Simulation summary

An F atom (bonded to S; one of 5 alike) of intact adsorbed SF6 on bare monoclinic HfO2(001) (coverage 0.95 per nm²) was studied in r2SCAN ΔSCF on r2SCAN+rVV10 geometries (remark: its lab check passed, but had no case like this; the surface is metastable, as it has a lower form; less sure, as electrons probably drifted into a level that the hole pulls down), where its EB(F 1s) (adsorbate-free surface E_vac = 0, calibrated to one experimental line) equals 694.54 eV.